Computed values

| formula | method | remark | Schottky barrier Φ<sub>n</sub> [eV] | Schottky barrier Φ<sub>p</sub> [eV] |
|---|---|---|---|---|
| R-3m Bi<sub>4</sub>Se<sub>3</sub>(0001) contact on P4<sub>2</sub>/mnm GeO<sub>2</sub>(100) | r2SCAN+rVV10 with HSE06 band edges | this method failed a lab check: a barrier's change between two metals on one substrate | -0.109 | 3.86 |